[r²SCAN+rVV10] CaFeO2 (space group P4/mmm): enthalpy of formation = -2.31 eV per atom
[rVV10] Ti2SSe3 (space group Pm), +1.5% uniaxial strain along [100] (remark: without LO-TO splitting): highest phonon wavenumber at q = 0 (without LO–TO splitting) = 327 1/cm